formula & symmetry & system & method & remark & formation energy [eV] \\
\hline
CaNbPd6 & P4/mmm & neutral Ca vacancy, 32-atom cell, from the pure elements & OFR2 & doubtful: it includes the strain energy of another functional's geometry & 3.7 \\
Pd$_8$Pt$_2$Mg & P$\bar{1}$ & neutral point defect Pd$_{Pt}$, 33-atom cell, from the pure elements & HSE06 hybrid DFT & doubtful: it includes the strain energy of another functional's geometry & 0.0 \\
ScVO$_4$ (scandium vanadate) & P2/c & neutral point defect Vac$_{V}$, 48-atom cell, from the pure elements & r2SCAN+D3(BJ) & - & 15.8 \\
ZrHf$_4$S$_6$Se$_4$ & P3m1 & neutral point defect V$_{Se}$ (site 4 of 4), 45-atom cell, from the pure elements & r2SCAN+D3(BJ) & - & 4.0 \\